Hf₂RhAu₃ (space group P4mm, No. 99) was studied in DFT (PBEsol), where its E_form equals -0.70 eV atom⁻¹.
A neutral B vacancy (site 1 of 2) in TmAl3B4O12 (space group R32) (40-atom cell, from the pure elements) was studied in r2SCAN meta-GGA (remark: doubtful: the cell isn't fully relaxed), where its formation enthalpy equals 11.73 eV.
Ru substituting for Co in CoAu2AgIn (space group P3m1) (1 in 6) was studied in DFT (PBEsol) (remark: doubtful), where its total spin moment per cell equals 6.715 μB.
Within DFT (PBEsol), TiMo₈ (space group I4/mmm, No. 139) is found to have an elastic modulus C33 of 464.6 GPa, an elastic modulus C44 of 96.39 GPa, a Poisson's ratio (Hill) of 0.307, a longitudinal sound velocity vl (polycrystalline) of 6.473 km s⁻¹, a polycrystalline transverse sound velocity of 3.418 km s⁻¹ and a Debye temperature from elastic wave velocities of 458.2 K.
Within r²SCAN+D3(BJ)+SOC, Zn on the Na site (Zn(Na)) in NaTlO₂ (space group I4₁/amd, No. 141) (1 out of 8) is found to have a calculated maximum gap around the Fermi energy of 0.537 eV and a calculated gap between the highest occupied and lowest unoccupied levels of 0.000 eV.
Within PBEsol+DMFT, Sr₃NiAl₃Ge₂ (space group P6̄2m, No. 189) is found to have a largest local d moment surviving at long times in the paramagnet of 0.051 μB and a maximum equal-time d-shell moment of 0.981 μB.
Within HSE06 hybrid DFT, the CdZn₂S₃(112̄0) surface (space group R3m, No. 160) (d_slab = 5.8 Å) is found to have an ionization energy of 6.73 eV.
Y₄SiPTeSe (space group P2/m, No. 10) was studied in revTPSS (remark: doubtful: it includes the strain energy of another functional's geometry), where its E_form equals -1.57 eV atom⁻¹.
the SrMg₂P₂O₈(101̄1) surface (space group P3̄, No. 147) (d_slab = 11.8 Å) was studied in HSE06 hybrid DFT, where its calculated direct gap Eg,dir equals 6.018 eV.
Within HSE06 hybrid DFT, Zn substituting for Au in LiAuP2 (space group Cc) (1 in 10) is found to have a calculated maximum gap around the Fermi energy of 0.574 eV and a calculated gap between the highest occupied and lowest unoccupied levels of 0.000 eV.
the SnCoGe(110) surface (space group F4̄3m, No. 216) (d_slab = 10.4 Å) was studied in r2SCAN meta-GGA, where its average distance from each atom to its closest neighbor equals 2.497 angstrom, its slab thickness d between the centres of the outermost atoms equals 8.690 angstrom and its shortest nearest-neighbor distance equals 2.385 angstrom.
Within BEEF-vdW, Be on the Al site (Be(Al)) (4-fold site) in brownmillerite-type Ca₂Al₂O₅ (1 out of 8) (remark: doubtful) is found to have a total spin moment per cell of 0.133 μB and a highest spin moment of any atom of 0.071 μB.
Within HSE03, the AgAuPdSn(112̄0) surface (space group P3m1, No. 156) (d_slab = 4.6 Å) (remark: doubtful) is found to have a mean density of states in a window of roughly ±0.2 eV centred on EF of 0.324 states/eV per atom.
Within HISS+SOC, the MoNi₄(101) surface (space group I4/m, No. 87) (d_slab = 8.9 Å) (remark: doubtful: it includes the strain energy of another functional's geometry) is found to have an E_surf of 2.96 J m-2.
the CaSb(101̄0) surface (space group P6₃/mmc, No. 194) (d_slab = 8.2 Å) was studied in DFT-LDA (remark: doubtful: the cells may differ in a second way, such as a distortion that only some of them made, so their differences needn't come from the stated change), where its E_surf equals 0.59 J m-2.
Within HSE06 hybrid DFT, Co9PdB4P2 (space group C2/m) (far pair) is found to have a mean density of states in a window of roughly ±0.4 eV centred on EF of 0.189 states/eV per atom, a spin polarisation near the Fermi level of 18.75 %, a total spin moment per cell of 22 μB and a highest spin moment of any atom of 1.406 μB.
Within vdW-DF2, CrPd₄ (space group I4/m, No. 87) (remark: not the ground state) is found to have a calculated band gap of 0.00 eV.
Within DFT (PBEsol), Ba₂IrBiO₆ (space group P1̄, No. 2) is found to have a volume per atom of 15.0 Å³/atom.
P on the N site (P(N)) in Zr₅Al₃N (space group P6₃/mcm, No. 193) (1 out of 4) was studied in r2SCAN meta-GGA, where its substitutional energy equals 1.32 eV.
CaLa₂Ni₂ (space group Cmmm, No. 65) was studied in r2SCAN meta-GGA, where its E_form equals -0.21 eV atom⁻¹.
Within PET-OMat-S (machine-learned potential), Sb on the Sn site (Sb(Sn)) (site 2 of 2) in HfNbSn₂S₈ (space group P3m1, No. 156) (1 out of 6) (remark: doubtful: it includes the strain energy of another functional's geometry) is found to have a substitutional energy of 1.06 eV.
Within r2SCAN meta-GGA, Zr on the In site (Zr(In)) in ZnInAlTe₄ (space group I4̄, No. 82) (1 out of 5) is found to have a substitutional energy of 0.10 eV.
The (11-20) surface of SrCuGe (space group P-6m2) (12.5 Å film) was studied in r²SCAN+D3(BJ)+SOC (remark: doubtful), where its mean density of states in a window of roughly ±0.2 eV centred on EF equals 0.496 states/eV per atom.
the InNiO₃(112̄0) surface (space group R3c, No. 161) (d_slab = 7.8 Å) was studied in r²SCAN+rVV10, where its ionization energy equals 6.39 eV.